{"formula": "α-Al2O3", "sg": "R-3c", "case": "vacant aluminum site (VAl), charge 0, spin 3/2, about C3 symmetry, nucleus: Al with 6 O at 1.82 to 1.98 Å, 1.93 Å from the atom with the most spin, mean of 3 alike", "xc": "HSE06", "remark": "the ground state is unsure; the isotropic part lacks core polarization", "²⁷Al isotropic hyperfine coupling constant [MHz]": -8.23, "²⁷Al anisotropic hyperfine constant b (A∥ = a + 2b) [MHz]": 0.49}